First-principles data

Q: What does RPBE on rescaled PBEsol geometries give for the step along [001] on the (110) surface of molybdenum disilicide (MoSi₂) (C11b structure, unreconstructed, one layer high, from the vicinal (530) surface with terraces 9.0 Å wide) (remark: such dipoles came out smaller than the few measured ones)?
A: The step dipole moment per period (positive if it lowers the work function) is -0.609 D.

Q: What does DFT-PBEsol give for the step along [010] on the Al-ended (100) surface of cubic ruthenium aluminide (RuAl) in Pm3̄m (unreconstructed, one layer high, from the vicinal (201) surface with terraces 6.0 Å wide, second lowest-energy edge termination in PBEsol at midway chemical potentials, whose least coordinated atom is Al with 8 neighbours, with 0.5 fewer Al atoms per period than the crystal and its terraces would have) (remark: such dipoles came out smaller than the few measured ones)?
A: The step dipole moment per period (positive if it lowers the work function) is -0.592 D.

Q: What does LDA on rescaled PBEsol geometries give for the step along [010] on the (100) surface of cubic aluminum (Al) in Fm3̄m (vicinal model: unreconstructed (501), single-height steps, terrace width = 10.0 Å) (remark: rough, as it depends on the slab's thickness; such dipoles came out smaller than the few measured ones)?
A: The step dipole moment per period (positive if it lowers the work function) is 0.065 D.

Q: What does RPBE on rescaled PBEsol geometries give for the B step (close-packed, with a triangular microfacet) on the (111) surface of nickel disilicide (NiSi₂) (fluorite structure, unreconstructed, terrace ending in a whole Si-Ni-Si layer, one layer high, from the vicinal (110) surface with terraces 4.4 Å wide, second lowest-energy edge termination in PBEsol at midway chemical potentials, whose least coordinated atom is Ni with 4 neighbours, with 1 fewer Si atom per period than the crystal and its terraces would have) (remark: rough, as it depends on the slab's thickness; such dipoles came out smaller than the few measured ones)?
A: The step dipole moment per period (positive if it lowers the work function) is 0.018 D.

Task: estimate the DFT-PBEsol result for the A step (close-packed, with a square microfacet) on the N-ended (111) surface of cubic titanium mononitride (TiN) in Fm3̄m (single-height step on vicinal (112) with 6.9 Å wide terraces, no reconstruction, PBEsol lowest-energy edge at midpoint chemical potentials, minimum coordination number 3 at N, N-deficient by 0.33 atoms per repeat unit with respect to the bulk and terraces) (remark: such dipoles came out smaller than the few measured ones).
Answer: step dipole moment per period (positive if it lowers the work function) 0.981 D

Q: What does LDA on rescaled PBEsol geometries give for the open step along [11-2] on the (111) surface of CoSi2 (fluorite structure, unreconstructed, terrace ending in a whole Si-Co-Si layer, one layer high, from the vicinal (153) surface with terraces 5.6 Å wide, second lowest-energy edge termination in PBEsol at midway chemical potentials, whose least coordinated atom is Si with 5 neighbours, stoichiometric) (remark: such dipoles came out smaller than the few measured ones)?
A: The step dipole moment per period (positive if it lowers the work function) is 0.120 D.